First-principles data

r2SCAN gives BaPPd (P2₁3, cubic) an enthalpy of formation of -1.1 eV per atom.
PBE gives CsRh₂S₂ (I4/mmm, tetragonal) an enthalpy of formation of -0.5 eV per atom.
r2SCAN gives pre-perovskite lead titanate (I4/m, tetragonal) an enthalpy of formation of -2.5 eV per atom. Measurements on PbTiO3 (macedonite, P4mm) find a formation enthalpy of -1198.7 kJ/mol, or -2.4847 eV/atom (298.15 K).
vdW-DF-cx gives Ba₃H₄O₅ (R-3m, rhombohedral) an enthalpy of formation of -2.0 eV per atom.
r²SCAN+rVV10 gives I₃N₂NaSr₄ (R-3m, rhombohedral) an enthalpy of formation of -1.4 eV per atom.
r²SCAN+rVV10 predicts that CuAu-ordered GaAlAs2 (P-4m2) has an enthalpy of formation of -0.5 eV per atom.
r2SCAN predicts that Sr3H2(BH4)2F2 (C2/m) has an enthalpy of formation of -1.1 eV per atom.
r2SCAN predicts that Be₄N₁₂P₆Te (I-43m, cubic) has an enthalpy of formation of -0.8 eV per atom.